Calculated properties

HfTaC2 in P4/mmm by r2SCAN meta-GGA → density of states within about 0.2 eV of the Fermi energy 0.251 states/eV per atom, ⟨v_F⟩ 8.508 10⁵ m/s
YGa2 in P6/mmm, -1.5% [0001] uniaxial strain by r2SCAN meta-GGA → density of states within about 0.2 eV of the Fermi energy 0.359 states/eV per atom, ⟨v_F⟩ 6.868 10⁵ m/s, ΔE vs. the undeformed cell 2.050 meV/atom
Hf3Zr4Ge in Pmm2, with the lattice vectors of Hf3Zr4Sn by DFT-LDA → density of states within about 0.2 eV of the Fermi energy 1.072 states/eV per atom
SrZn2N2 in P2/m, +0.8% uniaxial strain along [100] by GGA-PBEsol → density of states within about 0.2 eV of the Fermi energy 0.210 states/eV per atom, ΔE vs. the undeformed cell 0.234 meV/atom, uniaxial tensile stress (negative in compression) 0.757 GPa
Hg2PF in R3m by optB88-vdW → density of states within about 0.2 eV of the Fermi energy 0.217 states/eV per atom, ⟨v_F⟩ 5.319 10⁵ m/s
CdIn2GeO6 in P-6m2 by SCAN → density of states within about 0.2 eV of the Fermi energy 0.078 states/eV per atom
Mn2NiO3 in P-3m1 by GGA-PBE → density of states within about 0.2 eV of the Fermi energy 0.974 states/eV per atom, spin polarization around the Fermi energy -25.64 %, max. atomic spin moment m_s 4.101 Bohr magnetons
W2MoSi6 in Fmmm, +1.5% uniaxial strain along [001] by GGA-PBE → density of states within about 0.2 eV of the Fermi energy 0.082 states/eV per atom
TiCoNiSi6 in P3m1, under 7.5 GPa by r²SCAN+rVV10 → density of states within about 0.2 eV of the Fermi energy 0.222 states/eV per atom
ZnGeS2 in P4mm by r2SCAN meta-GGA → density of states within about 0.2 eV of the Fermi energy 0.113 states/eV per atom
Ti2Mo2CN in Cmmm by GGA-PBE → density of states within about 0.2 eV of the Fermi energy 0.709 states/eV per atom
CuNiSn in I4/mmm by GGA-PBE → density of states within about 0.2 eV of the Fermi energy 0.437 states/eV per atom, G_H 43.22 GPa, Hill Young's modulus E_H 115.6 GPa, stiffness matrix element C11 147.5 GPa, stiffness matrix element C12 110.1 GPa, stiffness matrix element C13 94.26 GPa
HfNbN2 in P-6m2, +1% uniaxial strain along [11-20] by GGA-PBEsol → density of states within about 0.2 eV of the Fermi energy 0.348 states/eV per atom, ⟨v_F⟩ 4.639 10⁵ m/s, ΔE vs. the undeformed cell 1.561 meV/atom, uniaxial tensile stress (negative in compression) 4.489 GPa
CaF2-type NiSi2 by rVV10 → density of states within about 0.2 eV of the Fermi energy 0.308 states/eV per atom, ⟨v_F⟩ 7.099 10⁵ m/s
hexagonal Ni3N, -1% equibiaxial strain in (0001) by PBE+rVV10L → density of states within about 0.2 eV of the Fermi energy 0.596 states/eV per atom, ΔE vs. the undeformed cell 1.721 meV/atom, avg. in-plane stress (+ = tension) -2.799 GPa
TaSi3CGe3 in Cm by GGA-PBEsol → density of states within about 0.2 eV of the Fermi energy 0.445 states/eV per atom
Ta4MoS10, sheet, ε_biax = +3.2% in plane by DFT-LDA → density of states within about 0.2 eV of the Fermi energy 0.545 states/eV per atom
CaF2-type PtIn2 by r2SCAN meta-GGA → density of states within about 0.2 eV of the Fermi energy 0.359 states/eV per atom, ⟨v_F⟩ 12.00 10⁵ m/s
HfSnSe4 in Cmmm, with the lattice vectors of TiSnSe4 by GGA-PBEsol → density of states within about 0.2 eV of the Fermi energy 0.162 states/eV per atom
LaPd2Ge2 in I4/mmm by GGA-PBEsol → density of states within about 0.2 eV of the Fermi energy 0.554 states/eV per atom, directionally averaged bare plasma frequency 5.029 eV, bare in-plane plasma frequency ω_p,ab 4.358 eV, c-axis Drude plasma frequency 6.156 eV, ρ_0λ averaged over transport directions 12.01 10⁻¹⁶ Ω m², bulk resistivity × MFP, basal plane 14.92 10⁻¹⁶ Ω m²
ordered Ta0.5Nb0.5C in R-3m, +3% equibiaxial strain in (0001) by GGA-PBEsol → density of states within about 0.2 eV of the Fermi energy 0.363 states/eV per atom, ⟨v_F⟩ 7.100 10⁵ m/s
CdCuO2 in R3m, +0.5% [0001] uniaxial strain by SCAN → density of states within about 0.2 eV of the Fermi energy 0.551 states/eV per atom, ⟨v_F⟩ 1.779 10⁵ m/s, spin polarization around the Fermi energy -92.95 %, max. atomic spin moment m_s 0.626 Bohr magnetons
ordered Ta0.5Nb0.5O2 in Cmmm, under 5 GPa by GGA-PBE → density of states within about 0.2 eV of the Fermi energy 0.463 states/eV per atom
WRuO4 in Cmmm by rev-vdW-DF2 → density of states within about 0.2 eV of the Fermi energy 0.460 states/eV per atom
ordered In0.5Ga0.5N in P-6m2 by GGA-PBE → density of states within about 0.2 eV of the Fermi energy 0.011 states/eV per atom
hexagonal close-packed La, -1.2% [11-20] uniaxial strain by BLYP → density of states within about 0.2 eV of the Fermi energy 2.255 states/eV per atom, ⟨v_F⟩ 2.975 10⁵ m/s, ΔE vs. the undeformed cell 0.505 meV/atom, uniaxial tensile stress (negative in compression) -0.391 GPa
TaW3Mo2 in Amm2, shear strain of +6.75% between the [100] and [001] directions by GGA-PBEsol → density of states within about 0.2 eV of the Fermi energy 0.451 states/eV per atom, ΔE vs. the undeformed cell 29.01 meV/atom, shear stress 8.678 GPa
C15 MgCu2, -2.25% equibiaxial strain in (111) by LDA (VWN) → density of states within about 0.2 eV of the Fermi energy 0.399 states/eV per atom
GeSi3C6 in R3m, at 8 GPa by vdW-DF-cx → density of states within about 0.2 eV of the Fermi energy 0.222 states/eV per atom
alpha-Bi, -0.5% equibiaxial strain in (0001) by vdW-DF → density of states within about 0.2 eV of the Fermi energy 0.111 states/eV per atom, ΔE vs. the undeformed cell 0.331 meV/atom, avg. in-plane stress (+ = tension) -0.257 GPa
CrSi2-type VGe2 by GGA-PBEsol → density of states within about 0.2 eV of the Fermi energy 0.635 states/eV per atom
Ni3Cu3Al2 in Pmm2 by GGA-PBEsol → density of states within about 0.2 eV of the Fermi energy 0.485 states/eV per atom